Crystal & Symmetry & System & Functional & Remark & Result \\
\hline
InGaZnO4 & P2/m & Sn on Ga's site next to interstitial F, with its cations ordered, net spin 1 μB at charge +1 and 0 μB at charge 0 & HISS & one vibration describes it poorly; from an extrapolated curve; such barriers missed their lab check, and real ones can be far lower & Marcus-theory energy barrier to electron capture, initial charge +1 0.19 eV; classical hole-capture energy barrier from the crossing of the configuration-coordinate curves, initial charge 0 0.04 eV; Marcus activation energy for hole capture by the defect in charge state 0 0.06 eV \\
aluminum nitride & - & Sc substituting for Al adjacent to a vacancy on the Al sublattice, net magnetization 2 μB (q = -1), 1 μB (q = -2) & DD-r²SCAN & such barriers missed their lab check, and real ones can be far lower & Marcus-theory energy barrier to electron capture, initial charge -1 2.43 eV; Marcus activation energy for hole capture by the defect in charge state -2 1.35 eV \\
2H-molybdenum disulfide & - & vacancy on the S sublattice, net magnetization 0 μB (q = 0), 1 μB (q = -1) & DFT-r2SCAN & may be a broken-symmetry spin state; such barriers missed their lab check, and real ones can be far lower & Marcus-theory energy barrier to electron capture, initial charge 0 0.26 eV; classical hole-capture energy barrier from the crossing of the configuration-coordinate curves, initial charge -1 1.93 eV; Marcus activation energy for hole capture by the defect in charge state -1 1.01 eV \\
alpha-alumina & - & As substituting for O, net magnetization 1 μB (q = +4), 0 μB (q = +3) & DFT-r2SCAN & it has rearranged away from the named sites; an unsure charge correction; such barriers missed their lab check, and real ones can be far lower & Marcus-theory energy barrier to electron capture, initial charge +4 1.78 eV; classical hole-capture energy barrier from the crossing of the configuration-coordinate curves, initial charge +3 0.11 eV; Marcus activation energy for hole capture by the defect in charge state +3 0.08 eV \\